DFT results

At the r2SCAN meta-GGA level, Rh₅Sn (space group Cmmm, no. 65) shows a V/N of 14.6 Å3/atom.

According to r2SCAN meta-GGA, Rb₃AcBi₂O₆ (space group P3̄m1, no. 164) has an E above hull of 0.0 meV per atom, an atomisation energy per atom of 4.23 eV atom⁻¹, a ρ_calc of 6.03 g/cm3 and a ΔE_f with SOC of -1.894 eV atom⁻¹.

According to r2SCAN meta-GGA, BaSr₂Ca₅ (space group Pbam, no. 55) has a V/N of 49.1 Å3/atom.

At the r2SCAN meta-GGA level, MoMnGaC (space group P6̄m2, no. 187) shows a maximum local spin magnetic moment μ_spin within a sphere of 2.45 μB, a mean spin-splitting energy over the uppermost 1 eV of the occupied bands of 0.042 eV, an average spin splitting in the lowest 1 eV of unoccupied states of 0.029 eV and a max. current spin polarization P_max of 0.0 %.

At the r2SCAN meta-GGA level, Rh₂PtSb (space group P4/mmm, no. 123) shows a V/N of 15.5 Å3/atom.

According to r²SCAN+U, K₃MnRe₂O₉ (space group P3̄m1, no. 164) has a Fermi-level density of states g(E_F) in the presence of SOC of 0.19 per eV per atom.

According to r2SCAN meta-GGA, PdAu₄In (space group C2/m, no. 12) has an Im ε_inter at ħω = 0.5 eV of 51, an Im ε_inter at ħω = 0.75 eV of 39, an Im ε_inter at ħω = 1 eV of 27, an Im ε_inter at ħω = 1.25 eV of 21, an Im ε_inter at ħω = 1.5 eV of 15 and an Im ε_inter at ħω = 2 eV of 11.

At the r²SCAN+rVV10 level, PtC₄N₂H₁₆Cl₆ (space group Immm, no. 71) shows an energy offset between the first and second valence bands of 0.03 eV.

At the r2SCAN meta-GGA level, BiHfGe₂O₈ (space group I4̄m2, no. 119) shows an E_form of -2.07 eV atom⁻¹.

At the r²SCAN+U+rVV10 level, RbKCo₂Cl₈ (space group P1̄, no. 2) shows a V/N of 28.5 Å3/atom.

According to r²SCAN+U, Li₄CrF₆ (space group P2₁/c, no. 14) has an E above hull of 67 meV per atom and a ρ_calc of 3.02 g/cm3.

According to r²SCAN shifted to the HSE06 gap, KCuTiSe₃ (space group P2₁/m, no. 11) has a refractive index at 589 nm in a direction 15° from the a axis of 2.80, a refractive index at 589 nm for light polarized along b of 3.36 and an index of refraction at 589 nm for light polarized 37° from the c-axis of 3.54.